* BaCaZn in P4/nmm, #129: r2SCAN+rVV10 plasma energy ħω_p 3.32 eV, root mean square (RMS) electron velocity on the Fermi surface 4.11 ×10⁵ m/s, product of resistivity and mean free path 19.5 ×10⁻¹⁶ Ω m², smallest intraband plasma frequency 2.68 eV, maximum Drude plasma frequency 3.60 eV, product of resistivity and electron mean free path along the most favourable axis 16.2 ×10⁻¹⁶ Ω m²
* AgRuTaO6 in P312, #149: DFT (r2SCAN) (remark: elastically unstable) elastic constant C11 232 GPa, elastic constant C12 134 GPa, elastic constant C13 59.7 GPa, elastic constant C33 107 GPa, elastic constant C44 -12.1 GPa, elastic constant C15 -21.6 GPa
* YScPt2 in Amm2, #38: DFT (r2SCAN) density of states at the Fermi level 0.69 per eV per atom
* LaCdTl in P63/mmc, #194: DFT (r2SCAN) mean atomic volume 28.3 Å^3/atom
* V3Fe5 in Cmmm, #65: DFT (r2SCAN) d ln M/d ln V 1.64, K 141 GPa
* ScMgPtGa in F-43m, #216: DFT (r2SCAN) Sc 3d projected DOS at the Fermi level (states/eV per Sc atom) 0.78, Pt 5d projected DOS at the Fermi level (states/eV per Pt atom) 0.28, Ga 4s projected DOS at the Fermi level (states/eV per Ga atom) 0.047, Ga 4p projected DOS at the Fermi level (states/eV per Ga atom) 0.38
* K3Sc3TcO8 in R-3m, #166: DFT (r2SCAN) m*_DOS (electrons) 4.7 m_e, 300 K effective density of conduction-band states NC 2.5e+20 cm⁻³, energy separation to the next conduction band of the same spin 0.10 eV, hole effective mass 3.5 m_e, mh* (DOS) 4.7 m_e, effective density of states for holes at T = 300 K 2.6e+20 cm⁻³
* La3Pt4As2 in C2/m, #12: DFT (r2SCAN) bandgap calculated with spin–orbit coupling (SOC) 0.00 eV
* RaCuO2 in Cmcm, #63: DFT (r2SCAN) formation energy -1.75 eV atom⁻¹
* KNa4CuO2Se in P4/mmm: DFT (r2SCAN) formation energy -1.25 eV atom⁻¹
* NiRhSn4 in I4/mcm, #140: DFT (r2SCAN) DOS(EF) (with SOC) 0.38 per eV per atom
* Ca2Rh3CuSn4 in P-4m2, #115, 119Sn Mössbauer spectroscopy: DFT (r2SCAN) average Mössbauer isomer shift (IS) referenced to CaSnO3 or SnO2 1.71 mm/s
* C32H30N10O4S2 in P-1, #2: r2SCAN+rVV10 formation energy -0.10 eV atom⁻¹
* ScZn3 in Cmcm, #63: DFT (r2SCAN) formation energy -0.33 eV atom⁻¹
* PdPtCu2 in Fm-3m, #225: DFT (r2SCAN) formation energy -0.13 eV atom⁻¹
* Ti4WBi2 in I4/mcm, #140: DFT (r2SCAN) K 77.3 GPa
* Sc4Co2NiGa in R-3m, #166: DFT (r2SCAN) wavelength at the reflectance minimum 400 nm, R at the reflectance dip 42 %
* C16H15AgN4O3S in P-1, #2: r2SCAN+rVV10 elastic constant C44 4.1 GPa, elastic constant C55 7.8 GPa, elastic constant C66 6.3 GPa, elastic constant C14 0.5 GPa, elastic constant C15 2.9 GPa, elastic constant C16 -2.4 GPa
* Sr6Ir(CN2)2N3 in P21212: DFT (r2SCAN) elastic constant C44 20.5 GPa, elastic constant C55 26.5 GPa, elastic constant C66 32.4 GPa
* C11H11N5O7 in P-1, #2: r2SCAN+rVV10 formation energy -0.16 eV atom⁻¹
* Y3TeO7 in Cmcm, #63: DFT (r2SCAN) volume-specific absorption cross-section σ_abs/V of a small sphere in H₂O (400–700 nm) 1.1 μm²/μm³, volume-specific absorption cross-section σ_abs/V of a small sphere in H₂O (700–1350 nm) 0.73 μm²/μm³
* BaPaS3 in Pnma: r2SCAN+rVV10 net magnetization 0.00 μB/atom
* SnTcF6 in R-3, #148: DFT (r2SCAN) Tc spin moment magnitude (with SOC) 1.73 Bohr magnetons
* C10H9BrRu in P21/m: r2SCAN+rVV10 shifted to the HSE06 gap lowest photon energy with direct absorption coefficient α_dir ≥ 1 μm⁻¹ 5.14 eV, calculated E_onset − Eg 0.02 eV, lowest photon energy with direct absorption coefficient α_dir ≥ 10 μm⁻¹ 5.35 eV, α_direct at λ = 589 nm 0.00 per μm, photovoltaic efficiency limit of a 0.5 μm film from direct optical transitions 0.0 %